Calculated properties

AM05 predicts that NiAs-type BaO (biaxially strained by +2% in the (10-10) plane, cell otherwise fixed) has a calculated band gap E_g of 2.38 eV. Experimentally, unstrained BaO (rocksalt, Fm-3m) has a band gap of 4.0 eV.